{"formula": "α-moly disilicide", "case": "(110) surface plane", "xc": "r2SCAN", "adsorption energy of O by r2SCAN [eV]": -0.88, "adsorption energy of N by r2SCAN [eV]": -1.33, "adsorption energy of N less that of O by r2SCAN [eV]": -0.457}
{"formula": "MgCu4Sn-type GdMgNi4", "case": "(111) surface plane", "xc": "r2SCAN", "adsorption energy of O by r2SCAN [eV]": -1.77, "adsorption energy of C by r2SCAN [eV]": 1.54, "adsorption energy of C less that of O by r2SCAN [eV]": 3.314}